Simulation summary

At the BLYP level, Ru$_3$Rh$_2$CoAl$_6$ (Immm) shows a DOS within ~0.4 eV of E$_F$ of 0.438 states/eV per atom.

According to hybrid DFT (HSE06), Cl substituting for Te in Pd7SnP2Te2 (I4/mmm) (1 in 4) (remark: doubtful: the average over energy may be far from the value at the Fermi level itself, and can even change the other way) has a DOS within ~0.4 eV of E$_F$ of 0.291 states/eV per atom.

According to r2SCAN+SOC, BaSr$_8$Ca$_4$ (I4/m) has a DOS within ~0.4 eV of E$_F$ of 1.225 states/eV per atom.

At the HSE12s level, substitutional N on the C site (site 2 of 4) in Nb$_2$W$_5$C$_7$ (P$\bar{6}$m2) (14.3% N) shows a DOS within ~0.4 eV of E$_F$ of 0.230 states/eV per atom.

At the DFT (LDA) level, a neutral Ca vacancy (site 2 of 3) in Ca$_5$Y$_3$S$_8$ (R$\bar{3}$m) (32-atom cell) shows a DOS within ~0.4 eV of E$_F$ of 0.231 states/eV per atom.

At the DFT (LDA) level, neutral B in an interstitial position in Ti$_2$Ni$_9$Sb (P4/mmm) (48-atom cell) shows a DOS within ~0.4 eV of E$_F$ of 0.503 states/eV per atom.

At the PBEsol+SOC level, W at a substitutional site in Ni (nickel) (3.7% W) shows a DOS within ~0.4 eV of E$_F$ of 1.477 states/eV per atom, a M$_{tot}$ per cell of 11.43 μB, a highest spin moment of any atom of 0.581 μB and a largest absolute orbital contribution to an atom's magnetic moment of 0.044 μB.

According to HISS, TiRhCu4 (F-43m) has a DOS within ~0.4 eV of E$_F$ of 0.500 states/eV per atom.

According to DFT (r2SCAN), Ba2Sr3In5Sn (P-6m2) has a DOS within ~0.4 eV of E$_F$ of 0.365 states/eV per atom.

According to DFT (PBEsol), Au$_6$Ag$_{15}$Zn$_{10}$Ni$_2$ (P1) (far pair) has a DOS within ~0.4 eV of E$_F$ of 0.344 states/eV per atom.

At the vdW-DF-cx level, substitutional Se on the Te site (next to 3 Cu and 1 Sn) in Cu$_2$SnTe$_3$ (Cm) (1 in 15) shows a DOS within ~0.4 eV of E$_F$ of 0.230 states/eV per atom.

According to DFT (r2SCAN), Co$_3$PdZr$_2$Si$_4$ (C222) has a DOS within ~0.4 eV of E$_F$ of 0.552 states/eV per atom, a Voigt–Reuss–Hill shear modulus of 105.5 GPa, an aggregate Young's modulus Y (VRH) of 267.3 GPa, a Co$_2$ZrSi$_2$–Pd$_2$ZrSi$_2$ mixing energy (I4/mmm endmembers as reference) of 35.06 meV/atom, a Poisson's ratio (Voigt–Reuss–Hill average) of 0.267 and a polycrystalline longitudinal elastic wave velocity v$_l$ of 6.929 km s⁻¹.

At the DFT (PBEsol) level, substitutional Co on the Mn site in Mn$_2$B (dimanganese boride) (I4/mcm) (1 in 16) shows a DOS within ~0.4 eV of E$_F$ of 1.001 states/eV per atom, a spin polarization ratio near the Fermi energy of 5.36 % and a highest spin moment of any atom of 0.806 μB.

According to hybrid DFT (HSE06), substitutional Fe on the Ru site (site 2 of 2) in 6H-barium ruthenium trioxide (1 in 6) has a DOS within ~0.4 eV of E$_F$ of 0.093 states/eV per atom, a spin polarization ratio near the Fermi energy of -75.58 %, a M$_{tot}$ per cell of 8 μB and a highest spin moment of any atom of 4.024 μB.

According to DFT (r2SCAN), substitutional Ag on the Pd site in TaPdCu$_4$ (F$\bar{4}$3m) (1 in 4) has a DOS within ~0.4 eV of E$_F$ of 0.430 states/eV per atom.

At the DFT (r2SCAN) level, LaPdTl (P31m) shows a DOS within ~0.4 eV of E$_F$ of 0.618 states/eV per atom.

At the DFT (r2SCAN) level, a neutral N-on-C antisite in Zr3TaC2N2 (R-3m) (32-atom cell) shows a DOS within ~0.4 eV of E$_F$ of 0.290 states/eV per atom.

At the r2SCAN+SOC level, Ba$_2$Pt$_6$SnGe (C2/m) shows a DOS within ~0.4 eV of E$_F$ of 0.334 states/eV per atom.

At the BEEF-vdW level, La$_2$Ir$_4$AlSn$_3$ (P$\bar{4}$m2) shows a DOS within ~0.4 eV of E$_F$ of 0.631 states/eV per atom.

According to DFT (PBEsol), AuCuSn$_2$ (R$\bar{3}$) has a DOS within ~0.4 eV of E$_F$ of 0.339 states/eV per atom.

At the r2SCAN+SOC level, Mg$_2$Rh$_5$B$_2$Ge (P4/mbm) shows a DOS within ~0.4 eV of E$_F$ of 0.210 states/eV per atom.

According to DFT (r2SCAN), a neutral Au antisite on the La site in La$_2$Rh$_3$AuGa$_4$ (P$\bar{4}$m2) (30-atom cell) has a DOS within ~0.4 eV of E$_F$ of 0.606 states/eV per atom.

According to DFT (PBEsol), substitutional Ir on the Co site (10-fold site) in Co$_2$Ni$_2$GeSi$_3$ (Pm) (1 in 8) has a DOS within ~0.4 eV of E$_F$ of 0.359 states/eV per atom.

According to DFT (PBEsol), substitutional Hf on the Ta site (15-fold site) in Ta$_3$AlC (Cmcm) (8.33% Hf) has a DOS within ~0.4 eV of E$_F$ of 0.409 states/eV per atom.

At the hybrid DFT (HSE06) level, MgYPd$_5$P$_2$ (P4/mmm) shows a DOS within ~0.4 eV of E$_F$ of 0.171 states/eV per atom.

According to BEEF-vdW, Ba$_2$Pd$_4$SnSb$_3$ (C222) has a DOS within ~0.4 eV of E$_F$ of 0.531 states/eV per atom.

At the DFT (r2SCAN) level, Cu$_4$AuSn (C2) shows a DOS within ~0.4 eV of E$_F$ of 0.270 states/eV per atom.

According to r2SCAN+rVV10, substitutional Cl on the Se site (site 2 of 2) in Pt$_3$Se$_4$ (R$\bar{3}$m) (1 in 16) has a DOS within ~0.4 eV of E$_F$ of 0.308 states/eV per atom.

At the hybrid DFT (HSE06) level, a neutral Al-on-Ag antisite in Ca2AgAl7 (P4mm) (40-atom cell) shows a DOS within ~0.4 eV of E$_F$ of 0.204 states/eV per atom.

At the optB88-vdW level, substitutional Zn on the Ga site in MgZrGa$_2$ (P4/mmm) (1 in 16) shows a DOS within ~0.4 eV of E$_F$ of 0.323 states/eV per atom.

According to BEEF-vdW, a neutral Mg vacancy (site 3 of 3) in SrMg$_6$Sn$_2$ (P4/mmm) (36-atom cell) has a DOS within ~0.4 eV of E$_F$ of 0.358 states/eV per atom.

At the DFT (PBEsol) level, a neutral Nb vacancy (next to 3 Nb, 1 Se and 5 Te) in Nb$_4$GaTe$_6$Se$_2$ (Imm2) (26-atom cell) shows a DOS within ~0.4 eV of E$_F$ of 0.634 states/eV per atom.